Calculated properties

HSE06 run on europium cobalt oxide (EuCoO3) [Pnma, No. 62] finished: theoretical direct band gap = 2.85 eV
HSE06 run on RuP3O9 [P-1] finished: theoretical direct band gap = 2.64 eV
HSE06 run on Cs2CaCuCl6 [I4/mmm] finished: theoretical direct band gap = 2.55 eV
HSE06 run on HgNiGe2O6 [C2/c, No. 15] finished: theoretical direct band gap = 2.91 eV, bandgap calculated with spin–orbit coupling (SOC) = 2.85 eV
HSE06 run on neodymium cuprate [Cmce, No. 64] (remark: 4f levels left out) finished: theoretical direct band gap = 3.53 eV
HSE06 run on Lu3O2F5 [Pnma] finished: theoretical direct band gap = 7.29 eV, bandgap calculated with spin–orbit coupling (SOC) = 7.28 eV, theoretical lowest direct bandgap including spin-orbit interaction = 7.28 eV
HSE06 run on barium samarium palladium oxide (BaSm2PdO5) [P4/mbm, No. 127] (remark: 4f levels left out) finished: theoretical direct band gap = 4.13 eV
HSE06 run on Ba4PbSe5 [I4] finished: theoretical direct band gap = 3.11 eV, bandgap calculated with spin–orbit coupling (SOC) = 2.71 eV, theoretical lowest direct bandgap including spin-orbit interaction = 2.72 eV